Computed values

| Crystal | Symmetry | Case | Functional | Result |
|---|---|---|---|---|
| NdZnAsO | P4/nmm, #129 | (101) surface, Nd-terminated, with ZnO beneath | r²SCAN | outer atoms move out from slab middle (Nd) -0.21 Å |
| Sc$_{2}$Te$_{3}$ | Immm, #71 | (001) surface, terminated by half a layer of Te, with Sc beneath | r2SCAN+rVV10 | outer atoms move out from slab middle (Te) -0.12 Å |